DFT results

| Compound | Functional | Remark | Result |
|---|---|---|---|
| a-HfO2 with a ReZn overlayer | r²SCAN | a learned potential made the glass | work function of the parted electrode 4.027 eV; unrelaxed work of separation 1.206 J/m² |
| a-ZrO2 with a crystalline nickel overlayer | r²SCAN | a learned potential made the glass | work function of the parted electrode 4.804 eV; unrelaxed work of separation 1.400 J/m² |
| crystalline AgNi on amorphous HfO2 with 4.5 O/nm² between them | r²SCAN | a learned potential made the glass | work function of the parted electrode 5.555 eV; unrelaxed work of separation 2.484 J/m² |
| a-ZrO2 with a largely disordered Zn3Zr overlayer, with 4.5 interfacial O atoms per nm² | r²SCAN | a learned potential made the glass | work function of the parted electrode 4.605 eV |
| a-ZrO2 with a crystalline titanium overlayer, with 2 interfacial O atoms per nm² | r²SCAN | a learned potential made the glass | work function of the parted electrode 4.070 eV; unrelaxed work of separation 4.831 J/m² |
| a-Al2O3 with a crystalline Ta3MoC4 overlayer | r²SCAN | a learned potential made the glass | work function of the parted electrode 3.791 eV; unrelaxed work of separation 1.141 J/m² |
| a-ZrO2 with a crystalline Rh3Hf overlayer, with 2 interfacial O atoms per nm² | r²SCAN | a learned potential made the glass | work function of the parted electrode 4.719 eV; unrelaxed work of separation 3.755 J/m² |
| a-Al2O3 with a Ta3Fe overlayer | r²SCAN | a learned potential made the glass | work function of the parted electrode 3.965 eV; unrelaxed work of separation 2.827 J/m² |